Calculated properties

PdNi (C2/m) was studied in MACE-MPA-0 (machine-learned potential), where its lowest optical phonon at the zone centre (negative if imaginary) equals 63.64 cm⁻¹.
Within TPSS, Mo5Ag2 (Fmmm) is found to have a density of states within about 0.2 eV of the Fermi level of 0.699 states/eV per atom.
LiPF6 (R-3) (+3% (0001) biaxial strain) was studied in DFT (PBE), where its strain normal to the (0001) plane equals -1.329 %.
ScAgCl4 (P2/m) was studied in PET-OMat-S+D3(BJ) (machine-learned potential), where its lowest optical phonon at the zone centre (negative if imaginary) equals 36.04 cm⁻¹.